crystal, symmetry, system, method, remark, surface formation energy [J/m^2], experimental value
beta-trisilicon tetranitride, "P6₃/m, #176", "(0001) face, thickness t = 5.8 Å", PET-OMAD-S+D3(BJ) (machine-learned potential), -, 3.12, Si3N4 (phase not stated): mean surface energy 1.8 J/m² (clean powder)
intermetallic TiAl₂, "Cmmm, #65", "(010) face, thickness t = 12.2 Å", DFT (PBE), -, 1.56, -
tetragonal Heusler FeRh₂Sb, -, "(100) face, thickness t = 8.1 Å", revPBE, doubtful: it includes the strain energy of another functional's geometry, 1.26, -
intermetallic Ni₂AlBi, "Pmn2₁, #31", "(100) face, thickness t = 7.9 Å", RPBE, doubtful: it includes the strain energy of another functional's geometry, 0.83, -